Computed values

hexagonal boron nitride, Mg_B-V_N associate, at the measured lattice, charge 0, atom: B with 2 N at 1.42 to 1.46 Å, 1.4 Å from the defect; PBEsol ΔSCF on r²SCAN geometries (remark: such values missed their lab check, which had only other elements); ΔBE(B 1s) vs. defect-free bulk 0.06 eV
cubic diamond (carbon), substitutional vanadium impurity, charge 0, spin 1/2, about D2d symmetry, nucleus: V with 12 C at 1.81 to 2.58 Å, part of the defect and with the most spin; r²SCAN on HSE06 geometries (remark: not checked against measurements); ⁵¹V quadrupolar coupling constant -5.71 MHz
reaction Ru(C2H5)Cp(CO)2* → Ru(C2H5)(CO)2* + (Cp)* on Ru(0001) precovered with 7.5 CO per nm², A = 1.59 nm²; r²SCAN+rVV10//rev-vdW-DF2 (remark: the same calculation in rev-vdW-DF2 missed its lab check on clean surfaces' barriers; DFT didn't follow the whole path; the clean surface's value is doubtful; it binds differently on the clean surface); change in apparent activation energy relative to the clean surface, both measured from the gas phase 1.29 eV
extra O atom at an interstitial site near the amorphous Al₂O₃/amorphous InGaZn₄O₇ interface, 0.3 Å into the amorphous Al2O3 from interface 2, bonded to 3 Al at charge 0, bonded to 3 Al at charge -2, Fermi level at the VBM of amorphous InGaZn4O7, against O2 molecules; HSE06 (remark: one site in one model; the defect moves or rebonds away from this site; not converged with the cell's size; not checked against measurements); formation energy for a defect charge of -1 2.54 eV; formation energy for a defect charge of -2 3.95 eV
tetragonal (P42/nmc) HfO2 with Sr on 6.25% of the cation sites and compensating vacancies on 3.12% of the O sites, with the dopants filling adjacent cation planes in turn, normal to the polar phase's c axis, stress-free, Hf30Sr2O62 cell; r2SCAN (remark: not checked against measurements; the tetragonal cell is distorted, and is tetragonal only on average); longest pseudocubic lattice parameter 5.167 Å
Co substituting for Si at the coincidence interface of tetragonal WSi2(110) with Ti-terminated TiN(111), one solute atom per 0.71 nm², matched at 4:9 surface cells, rotated by 0.2°, TiN strained by 1.2% and 0.4%; RPBE (remark: not checked against measurements; an idealized interface, with no sites tried inside the TiN); min E_seg vs. substitutional solute in bulk WSi₂ (E_seg < 0: segregation favored) -0.78 eV
gaseous Ti(NHMe)4, name: tetrakis(methylamido)titanium; binary-encounter-Bethe (BEB) theory on G0W0 levels//ωB97X-D3(BJ) (remark: not checked against measurements); maximum total EI cross section 28.5 Å²; E(σ_max) for electron-impact ionization 74 eV
m-hafnia, C_O-Ta_Hf associate, charge +2, spin 1/2, on the O site with 3 Hf at a mean 2.08 Å, about C1 symmetry, nucleus: O with 3 Hf at 2.05 to 2.10 Å, 2.8 Å from the atom with the most spin; r²SCAN on HSE06 geometries; oxygen-17 quadrupole coupling constant (QCC) -0.65 MHz; net spin within the atom's Voronoi cell 0.021 electrons